Task: estimate the r2SCAN+rVV10 result for RuIn3Al8Sb12 [P1].
Answer: shear modulus G 25 GPa and Young's modulus E 65 GPa

Q: What does DFT-r2SCAN give for Zr8O3N [C2/m]?
A: The surface energy for the energetically favored orientation and termination is 1.58 J/m² and the work function Φ for the most stable facet and termination is 3.43 eV.

Task: estimate the DFT-HSE06 result for ordered CdSiAs0.5P1.5 [P-4].
Answer: calculated E_g (direct) 1.88 eV

Task: estimate the r2SCAN+rVV10 result for a (001)-oriented CaFe2O4-type strontium yttrium oxide surface.
Answer: ionization potential 5.43 eV

Task: estimate the DFT-r2SCAN result for a (01-12)-oriented NiGeO3 surface [R-3] (on: anion).
Answer: anion-site hydrogen adsorption energy ΔE_ads -0.15 eV

Q: What does DFT-r2SCAN give for aluminum antimonate [Pbcn]?
A: The bulk modulus K is 238 GPa.

Q: What does r2SCAN+U give for cubic SrVO3?
A: The calculated bandgap energy is 0.00 eV.

Task: estimate the DFT-r2SCAN result for Ho2NiSi3 [Fmmm] (remark: 4f moments left out).
Answer: total magnetic moment per atom 0.00 Bohr magnetons per atom

Q: What does r2SCAN+rVV10 give for Mg6Ge2Si [Immm]?
A: The formation energy per atom is -0.30 eV per atom.

Q: What does DFT-r2SCAN give for yttrium monochloride [R-3m]?
A: The crystal density is 3.58 g/cm3, the energy relative to competing phases is 36 meV atom⁻¹, the atomization energy per atom is 4.48 eV per atom and the DOS at the Fermi level is 0.58 per eV per atom.

Q: What does DFT-r2SCAN give for BaSr11Lu24O48 [Imm2]?
A: The cell volume per atom is 14.2 Å^3/atom.

Task: estimate the DFT-r2SCAN result for ordered Mg0.8Zn0.2S [I-4].
Answer: shear modulus G 23 GPa and Young's modulus E 62 GPa

Q: What does DD-r2SCANH with spin-orbit coupling give for KAg2SbS4 [I-42m]?
A: The calculated bandgap energy is 1.81 eV.

Q: What does r2SCAN+rVV10 give for Sn4(CO3)I6·H2O [P2_1/m]?
A: The formation energy per atom is -0.86 eV per atom.

Q: What does r2SCAN+rVV10 give for a (101)-oriented KAgSn3 surface [I4mm]?
A: The surface energy is 0.56 J/m².

Task: estimate the DFT-HSE06 result for dipotassium tungstate [Pnma].
Answer: calculated E_g (direct) 6.22 eV